Calculated properties

Compound, Space group, Theory, Aggregate shear-wave velocity VS [km s⁻¹], Debye temperature derived from elastic moduli [K]
MgMoO4, Cmcm, rVV10, 3.275, 455.6